Simulation summary

Within DFT (r2SCAN), a neutral Sb-on-Ti antisite in Sc2Ti2BiSb (space group I4mm) (30-atom cell) is found to have a mean outward NN displacement Δr around the defect of 0.025 Å and a maximum change in position of a host atom of 0.206 Å. Neutral antisite copper on the tin sublattice (Cu_Sn) (site 2 of 2) in hexagonal Au4CuSn3 (space group P-6m2, #187) (simulation box of 32 atoms) was studied in DFT (r2SCAN), where its mean outward NN displacement Δr around the defect equals -0.118 Å and its maximum change in position of a host atom equals 0.119 Å. A neutral vacancy on the iridium sublattice (V_Ir) (next to 4 Fe and 8 Ir) in monoclinic FeIr2 (space group C2/c, #15) (simulation box of 48 atoms) was studied in DFT (r2SCAN), where its mean outward NN displacement Δr around the defect equals -0.045 Å and its maximum change in position of a host atom equals 0.073 Å. Within DFT (r2SCAN), a neutral vacancy on the oxygen sublattice (V_O) (next to 1 Hf and 2 Ti) in orthorhombic Hf2TiGeO8 (space group Pmmm, #47) (simulation box of 36 atoms) is found to have a mean outward NN displacement Δr around the defect of 0.343 Å and a maximum change in position of a host atom of 0.440 Å.